Simulation summary

At the ωB97X-D3(BJ) level, gaseous MoCl3(NH2) (name: amidotrichloromolybdenum) shows a Hirshfeld charge of the molybdenum atom of 0.65 e, a Hirshfeld charge on each Cl atom of -0.20 e, a Hirshfeld charge on the NH2 ligand of -0.04 e, a Hirshfeld spin population ρ_spin(Mo) of 1.58, a lowest Hirshfeld spin population on a single Cl atom of 0.09 and a highest chlorine atomic spin population (Hirshfeld) of 0.17.
At the ωB97X-D3(BJ) level, gaseous MoBr2(CO)4⁺ (doublet, cation of: dibromotetracarbonylmolybdenum) shows a Hirshfeld charge of the molybdenum atom of 0.44 e, a Hirshfeld charge on each Br atom of -0.01 e, a Hirshfeld charge on each CO ligand of 0.14 e, a Hirshfeld spin population ρ_spin(Mo) of 0.68, a Hirshfeld spin population ρ_spin of each Br of 0.13 and a ρ_spin per CO ligand (Hirshfeld) of 0.02.
According to ωB97X-D3(BJ), gaseous MoO2(OH)⁻ (singlet, anion of: hydroxodioxomolybdenum) has a Hirshfeld charge of the molybdenum atom of 0.34 e, a partial charge (Hirshfeld) per terminal O on the central Mo of -0.52 e and a total Hirshfeld charge on the hydroxido ligand of -0.30 e.
According to ωB97X-D3(BJ), gaseous MoCl2(OEt) (name: dichloro(ethoxo)molybdenum) has a Hirshfeld charge of the molybdenum atom of 0.60 e, a Hirshfeld charge on each Cl atom of -0.25 e, an ethoxide ligand charge (Hirshfeld) of -0.11 e, a Hirshfeld spin population ρ_spin(Mo) of 2.65, a Hirshfeld spin population ρ_spin of each Cl of 0.11 and a Hirshfeld spin population on the ethoxy ligand of 0.12.